With r2SCAN-D4//ωB97X-D3(BJ), we obtain for the gas-phase reaction HfCp2Cl2 + SiH(NH2)3 → HfHCp2Cl + SiCl(NH2)3 (second reactant: a molecular model of a hydride on nitride; surface modeled: silicon nitride) (remark: not checked against measurements) a H(TS) − H(separated reactants) at 298 K on the singlet (S = 0) surface of 80.4 kJ mol⁻¹. Calculations on the insertion channel of the gas-phase SiCl₂ + BCl₃ reaction leading to BCl₂SiCl₃ with ωB97M-V//ωB97X-D3(BJ) (remark: this method missed its lab check on activation energies) yield a H(TS) − H(separated reactants) at 298 K on the singlet (S = 0) surface of 5.3 kJ mol⁻¹. Calculations on the gas-phase reaction AlH3 + H2O → AlH2(OH) + H2 with CCSD(T)//PBE0-D3(BJ) (remark: not checked against measurements; the reactants first form a complex; the barrier from the reactants' complex may be much higher) yield a one-step barrier height in enthalpy at 298 K with respect to the free reactants of -19.3 kJ mol⁻¹. With r2SCAN-D4//PBE0-D3(BJ), we obtain for the gas-phase reaction Ti(N(CH3)2)4 → TiH(N(CH3)2)3 + CH3NCH2 (remark: the same calculation in ωB97M-V missed its lab check on main-group barriers) an enthalpy barrier at 298 K for one step of 198.1 kJ mol⁻¹. Calculations on the gas-phase reaction WEt6 + NH3 → WEt5(NH2) + C2H6 with r2SCAN-D4//PBE0-D3(BJ) (remark: not checked against measurements; the barrier from the reactants' complex may be much higher) yield a one-step barrier height in enthalpy at 298 K with respect to the free reactants of 59.0 kJ mol⁻¹. Calculations on the gas-phase reaction SbH2(vinyl) → SbH3 + C2H2 with ωB97M-V//PBE0-D3(BJ) (remark: not checked against measurements) yield a one-step enthalpic barrier at 298 K of 319.1 kJ mol⁻¹, a one-step Gibbs energy of the transition state relative to the reactants at 298 K and 1 bar of 316 kJ mol⁻¹, a one-step Gibbs energy of the transition state relative to the reactants at 500 K and 1 bar of 313 kJ mol⁻¹ and a one-step Gibbs energy of the transition state relative to the reactants at 700 K and 1 bar of 309 kJ mol⁻¹. Calculations on the gas-phase reaction TaEt5 + HF → TaEt4F + C2H6 with ωB97M(2)//PBE0-D3(BJ) (remark: not checked against measurements; the reactants first form a complex; the barrier from the reactants' complex may be much higher) yield a one-step barrier height in enthalpy at 298 K with respect to the free reactants of -7.0 kJ mol⁻¹. Calculations on the gas-phase reaction SiH2(NMe2)2 + HF → SiH2F(NMe2) + HNMe2 with r2SCAN-D4//PBE0-D3(BJ) (remark: not checked against measurements; the barrier from the reactants' complex may be much higher) yield a one-step barrier height in enthalpy at 298 K with respect to the free reactants of -8.0 kJ mol⁻¹. Calculations on the gas-phase reaction In(iPr)Cl2 → InHCl2 + propene with PBE0-D3(BJ) (remark: not checked against measurements) yield a one-step enthalpic barrier at 298 K of 203.6 kJ mol⁻¹ and an entropy of activation at 298 K and 1 bar (one step) of -9 J/(mol K). With ωB97M(2)//PBE0-D3(BJ), we obtain for the gas-phase reaction GaH2(vinyl) → GaH3 + C2H2 (remark: not checked against measurements) a one-step enthalpic barrier at 298 K of 205.1 kJ mol⁻¹. Calculations on the gas-phase reaction Al(OiPr)3 + H2O → Al(OH)(OiPr)2 + iPrOH with ωB97M(2)//PBE0-D3(BJ) (remark: not checked against measurements; the saddle lies below the separated products; the reactants first form a complex; the barrier from the reactants' complex may be much higher) yield a one-step barrier height in enthalpy at 298 K with respect to the free reactants of -56.1 kJ mol⁻¹. Calculations on the gas-phase reaction LuEt3 → LuHEt2 + C2H4 with r2SCAN-D4//PBE0-D3(BJ) (remark: not checked against measurements; the saddle lies below the separated products) yield a one-step enthalpic barrier at 298 K of 71.9 kJ mol⁻¹. With PBE0-D3(BJ), we obtain for the gas-phase reaction SiF3(NHiPr) → SiHF3 + HN=CMe2 (remark: not checked against measurements) a one-step enthalpic barrier at 298 K of 278.5 kJ mol⁻¹ and an entropy of activation at 298 K and 1 bar (one step) of -13 J/(mol K). With ωB97M-V//ωB97X-D3(BJ), we obtain for the bimolecular gas-phase exchange WCl₆ + Al(CH₃)₃ → W(CH₃)Cl₅ + Al(CH₃)₂Cl (remark: not checked against measurements) a H(TS) − H(separated reactants) at 298 K on the singlet (S = 0) surface of 55.7 kJ mol⁻¹. With CCSD(T)//PBE0-D3(BJ), we obtain for the gas-phase reaction Sb(NMe2)3 → SbH(NMe2)2 + MeN=CH2 (remark: not checked against measurements) a one-step enthalpic barrier at 298 K of 236.1 kJ mol⁻¹. Calculations on the gas-phase silylation reaction YCl₃ + SiH₄ → Y(SiH₃)Cl₂ + HCl with r2SCAN-D4//ωB97X-D3(BJ) (remark: not checked against measurements; the saddle lies below the separated products) yield a H(TS) − H(separated reactants) at 298 K on the singlet (S = 0) surface of 149.0 kJ mol⁻¹.